Formula; Symmetry; Case; Functional; Remark; Result
InAlGa2O6; Cm; -; mBJ; doubtful; hole conductivity effective mass (directional harmonic mean) 1.676 m0
FePtNi2; Pmmm; +0.8% biaxial strain in the (001) plane; DFT-PBEsol; -; "maximum first-shell Ni–neighbour separation r_max 2.739 Å; strain perpendicular to the (001) plane -0.761 %"